DFT results

amorphous SiO2, one HCl molecule, at one cell's lowest site, centred 3.31 Å from the nearest atom of the undisturbed glass, closest contact H to O 2.06 Å / PBE0-D3(BJ) on r2SCAN+rVV10 geometries (remark: not checked against measurements; a learned potential made the glass) / insertion energy (from the gas phase, negative when bound): -0.46 eV
an extra Pb atom in amorphous InGaZnO4, charge +3, Fermi level at mid-gap, mean over cells' lowest sites / DFT (r2SCAN) (remark: not checked against measurements; a learned potential made the glass) / formation energy in the Pb-rich limit (bulk Pb reference): -0.88 eV / solution energy with a gas-phase Pb atom as reference: -3.69 eV
IrO$_2$ (iridium oxide) (P4$_2$/mnm), F in an interstitial position, energetically preferred site, F with 2 Ir and 6 O neighbors, referenced to F$_2$ gas / PBEsol on rescaled r2SCAN geometries (remark: not checked against measurements) / heat of solution without zero-point correction: 1.84 eV / solution energy including r2SCAN zero-point energy: 1.88 eV
interstitial Cs atom in organosilicate glass (SiCOH) with 25% CH$_2$ bridges, charge state q = +1, electron chemical potential at midgap, average over the cells' most stable sites / HSE06 on r2SCAN geometries (remark: not checked against measurements; the glass is a bond-switching model) / solution energy with a gas-phase Cs atom as reference: -2.43 eV
interstitial Ru in amorphous Ta$_4$N$_5$, seeded in the largest open-volume sites and relaxed, site-averaged / PBEsol on r2SCAN geometries (remark: not checked against measurements; a learned potential made the glass; the glass settled further at some sites) / formation energy in the Ru-rich limit (bulk Ru reference): 0.76 eV
HfB$_2$ (hafnium diboride) (P6/mmm), Cu-on-Hf substitution / RPBE on r2SCAN geometries (remark: not checked against measurements; may not be converged with the cell's size) / defect formation energy of dissolved Cu, chemical potentials fixed by bulk Cu and bulk Hf: 4.52 eV
non-crystalline SiC hydrogenated to 42 at.% H (cell formula Si$_{40}$C$_{44}$H$_{60}$), one He atom, energetically preferred site in one glass model, centered 2.89 Å from the nearest atom of the unperturbed network, closest approach He–H at 2.89 Å / PBE0-D3(BJ) on r2SCAN+rVV10 geometries (remark: not checked against measurements; the glass is a bond-switching model) / insertion energy (from the gas phase, negative when bound): -0.05 eV
interstitial Ru in amorphous W$_{64}$B$_{20}$N$_{16}$, seeded in the largest open-volume sites and relaxed, site-averaged / PBEsol on r2SCAN geometries (remark: not checked against measurements; a learned potential made the glass) / formation energy in the Ru-rich limit (bulk Ru reference): 0.50 eV
TaC (tantalum carbide) (Fm$\bar{3}$m), Cl bound to the C vacancy, Cl coordinated by 6 Ta and 12 C, vacancy formation energy included, Cl referenced to Cl$_2$ gas and removed C to elemental C / RPBE on rescaled r2SCAN geometries (remark: not checked against measurements) / heat of solution without zero-point correction: 3.65 eV / solution energy including r2SCAN zero-point energy: 3.69 eV
an extra Ru atom in amorphous GeSe2, charge -1, Fermi level at mid-gap, mean over cells' lowest sites / PBEsol on r2SCAN geometries (remark: not checked against measurements; a learned potential made the glass; the guest binds to a flaw of the glass in some cells; an electronic state is unsure; this method may prefer other sites) / formation energy in the Ru-rich limit (bulk Ru reference): 0.16 eV / solution energy with a gas-phase Ru atom as reference: -7.60 eV
TiB$_2$ (titanium diboride) (P6/mmm), O in an interstitial position, most favorable site, O 1-fold coordinated to B, μ_O referenced to H$_2$O consumed and H$_2$ formed / r2SCAN+rVV10 on rescaled r2SCAN geometries (remark: not checked against measurements) / heat of solution without zero-point correction: 4.82 eV / solution energy including r2SCAN zero-point energy: 4.65 eV
amorphous SiO$_2$ with one OH group per six Si atoms (Si$_{36}$O$_{75}$H$_6$ model), one NH3 molecule, energetically preferred site in one glass model, centered 2.4 Å from the nearest atom of the unperturbed network, closest approach N–H at 1.62 Å / r2SCAN on r2SCAN+rVV10 geometries (remark: not checked against measurements; the glass is a bond-switching model) / insertion energy (from the gas phase, negative when bound): -0.64 eV
Ti$_2$N (dititanium nitride) (P4$_2$/mnm), Ta-on-Ti substitution / RPBE on r2SCAN geometries (remark: not checked against measurements) / defect formation energy of dissolved Ta, chemical potentials fixed by bulk Ta and bulk Ti: 0.64 eV
OsAl (Pm-3m), interstitial F, most stable site, F next to 2 Al and 2 Os, F taken from HF with release of H2 / r2SCAN+rVV10 on rescaled r2SCAN geometries (remark: not checked against measurements) / heat of solution without zero-point correction: 3.93 eV / solution energy including r2SCAN zero-point energy: 3.88 eV
TiAl$_3$ (titanium trialuminide) (I4/mmm), F in an interstitial position, energetically preferred site, F with 2 Al and 1 Ti neighbors, referenced to F$_2$ gas / DFT (r2SCAN) (remark: not checked against measurements) / heat of solution without zero-point correction: -1.44 eV / ZPE-corrected solution energy: -1.41 eV
a-SiN:H with 20 at.% H (Si$_{44}$N$_{62}$H$_{26}$ model), one Xe atom, energetically preferred site in one glass model, centered 0.73 Å from the nearest atom of the unperturbed network, closest approach Xe–H at 2.42 Å / r2SCAN on r2SCAN+rVV10 geometries (remark: not checked against measurements; the glass is a bond-switching model; counted from a lower form of the glass) / insertion energy (from the gas phase, negative when bound): 1.24 eV
hydrogenated a-SiCN containing 39 atom % H (Si$_{36}$N$_{22}$C$_{28}$H$_{54}$ supercell), one triplet O2 molecule, energetically preferred site in one glass model, centered 2.89 Å from the nearest atom of the unperturbed network, closest approach O–H at 2.73 Å / r2SCAN+rVV10 (remark: not checked against measurements; the glass is a bond-switching model; the search can miss sites where the gas takes an electron or reacts) / insertion energy (from the gas phase, negative when bound): -0.29 eV / zero-point vibrational energy (ZPVE) correction to the solution energy: 0.01 eV
amorphous SiBCN (hydrogen content 8 at.%, cell composition Si$_{28}$B$_{24}$N$_{54}$C$_8$H$_{10}$), one H2 molecule, deepest energy well in a single cell, centered 2.53 Å from the closest atom of the undisturbed matrix, with a closest H–H contact of 2.51 Å / PBE0-D3(BJ) on r2SCAN+rVV10 geometries (remark: not checked against measurements; the glass is a bond-switching model; for the intact gas, which may also react with the glass) / insertion energy (from the gas phase, negative when bound): -0.18 eV
TaSi$_2$ (tantalum disilicide) (P6$_2$22), Ti in an interstitial position / RPBE on r2SCAN geometries (remark: not checked against measurements) / Ti defect formation energy (reference: elemental bulk Ti): 4.45 eV
NiAl (nickel monoaluminide) (Pm$\bar{3}$m), N in an interstitial position, most favorable position, N surrounded by 2 Ni and 4 Al atoms, supplied by NH$_3$ decomposition with H$_2$ evolution / DFT (r2SCAN) (remark: not checked against measurements) / heat of solution without zero-point correction: 2.50 eV / ZPE-corrected solution energy: 2.08 eV
TiN (titanium nitride) (Fm$\bar{3}$m), H bound to the Ti vacancy, Ti vacancy creation plus H insertion beside 1 N, chemical potentials set by H$_2$ gas and pure titanium / r2SCAN+rVV10 on rescaled r2SCAN geometries (remark: not checked against measurements) / heat of solution without zero-point correction: 3.79 eV / solution energy including r2SCAN zero-point energy: 3.94 eV
a-HfSiO$_4$, one Kr atom, energetically preferred site in one glass model, centered 3.24 Å from the nearest atom of the unperturbed network, closest approach Kr–O at 3.31 Å / r2SCAN on r2SCAN+rVV10 geometries (remark: not checked against measurements; a learned potential made the glass) / insertion energy (from the gas phase, negative when bound): -0.12 eV
NiSi (nickel monosilicide) (Pnma), Zn-on-Si substitution / optB86b-vdW on r2SCAN geometries (remark: not checked against measurements) / defect formation energy of dissolved Zn, chemical potentials fixed by bulk Zn and bulk Si: 0.47 eV
Pd (palladium) (Fm$\bar{3}$m), O in an interstitial position, most favorable site, O 4-fold coordinated to Pd, μ_O referenced to H$_2$O consumed and H$_2$ formed / r2SCAN+rVV10 on rescaled r2SCAN geometries (remark: the same calculation in r2SCAN missed its lab check on heats of solution; run without spin, though r2SCAN would give the crystal moments) / heat of solution without zero-point correction: 2.98 eV / solution energy including r2SCAN zero-point energy: 2.77 eV